Simulation summary

r²SCAN gives monoclinic Zr5C2N3 (C2/m) (+1.5% uniaxial strain along [100]) a volume of 13 Å³ per atom.